Calculated properties

According to LDA, ordered CuS₀.₅Te₀.₅ [P3m1, trigonal] has a DOS near EF (about ±0.2 eV) of 0.724 states/eV per atom.
At the bond-order (force field) level, Cd₂ZnTe₃ [P3m1, trigonal] (ε_biax = -3.6% in the (0001) plane) shows an energy difference ΔE with respect to the unstrained lattice of 18.66 meV/atom and a half-trace of the in-plane stress tensor (compression negative) of -2.628 GPa.